crystal, system, functional, remark, quadrupole coupling C_Q of ⁷¹Ga [MHz], field-gradient asymmetry η
amorphous gallium zinc oxide with an atomic Ga:Zn ratio of 2:1, "Ga atom (bonded to 4 O; 3.50 Å from the defect) at interstitial H (charge -1; as a hydroxyl; nearest metals Ga at 2.5 Å, Zn at 2.5 Å, Zn at 2.5 Å, Ga at 3.0 Å and Ga at 3.0 Å)", DFT (r2SCAN), such values missed their lab check; a learned potential made the glass; metals trap two of the electrons; includes a lasting rearrangement of the glass, -12.5, 0.67